CrMnSb<sub>2</sub> (P-3m1); r2SCAN; bulk modulus B: 66 GPa